Computed values

Within r2SCAN ΔSCF on r2SCAN+rVV10 geometries, a surface Al atom (bonded to 3 O, and to Cl of the adsorbate; 0.2 Å below the adsorbate-free surface's top heavy atom) beside intact adsorbed BCl3 on clean amorphous Al2O3 surface (coverage 0.90 × 10¹⁴ cm⁻²) (remark: its lab check passed, but had no case like this; one small patch, and a learned potential made the glass; its calibration, in a metal, may not carry over; at best metastable, as a reacted form is lower; a bond of the surface opens) is found to have an Al 2p3/2 binding energy (referenced to the vacuum level of the adsorbate-free surface, calibrated to one measured line) of 79.47 eV.
A surface Al atom (bonded to 9 Al, and to Ge of the adsorbate; 0.2 Å above the adsorbate-free surface's top heavy atom) beside the adsorbed product of the step GeH4 → GeH3* + H* on bare Al(111) (coverage 0.91 per nm²) was studied in r2SCAN ΔSCF on r2SCAN+rVV10 geometries (remark: its lab check passed, but had no case like this; the product may have lower forms), where its BE(Al 2p3/2) relative to the Fermi edge with single-line experimental calibration equals 72.73 eV, its Al 2p3/2 core-level shift with respect to the substrate line equals 0.08 eV, its initial-state part of BE(Al 2p3/2) − BE(substrate Al 2p3/2) equals 0.06 eV and its final-state component of the Al 2p3/2 CLS (referenced to the substrate line) equals 0.02 eV.
Within PBEsol ΔSCF on r2SCAN+rVV10 geometries, a surface Al atom (bonded to 3 N, and to P of the adsorbate; 1.7 Å below the adsorbate-free surface's top heavy atom) beside intact adsorbed PH3 on (0001) surface of AlN with three fluorine atoms for every four outermost aluminum atoms (coverage 1.00 × 10¹⁴ cm⁻²) (remark: its lab check passed, but had no case like this; the slab has an unscreened polarization field; the slab's own field lowers the top's lines by roughly 0.55 eV against the substrate's; its calibration, in a metal, may not carry over; a bond of the surface opens) is found to have an Al 2p3/2 binding energy (referenced to the vacuum level of the adsorbate-free surface, calibrated to one measured line) of 79.90 eV.